First-principles data

[r2SCAN] Ag4Ga3SiY2 (Amm2): mean distance from Ga to its 5 nearest neighbours = 2.559 Å